First-principles data

crystal; case; method; change in GeCl height from 0 to 15.48 fs [angstrom]; change in GeCl height from 0 to 31.79 fs [angstrom]; change in GeCl height from 0 to 50.4 fs [angstrom]; change in GeCl height from 0 to 76.49 fs [angstrom]; change in GeCl height from 0 to 100.34 fs [angstrom]; change in GeCl height from 0 to 132.13 fs [angstrom]
H-terminated Si0.5Ge0.5(100)-(2×1), one H per dimer atom, with Cl replacing H at 6.5 nm⁻²; recoil ejection of GeCl from the surface, collective outward surface-normal recoil of 7.012 eV on GeCl, 2 Ge-Ge and 1 Ge-Si substrate bonds, Ge 2.05 Å below the highest atom, 1.22 nm² cell, 0 K, one trajectory; r2SCAN molecular dynamics; 0.54; 1.04; 1.51; 2.06; 2.50; 3.01